Computed values

When Ru substituting for Al at the asymmetric 35.4° grain boundary (1 -4 1)/(-11 -4 5) (Σ27) in CsCl-type RuAl (lowest arrangement found, 1.77 antisite atoms per nm²) is calculated with PBEsol (remark: not checked against measurements), the mean segregation energy per antisite atom (segregated state minus substitutional state in bulk RuAl) is -0.86 eV.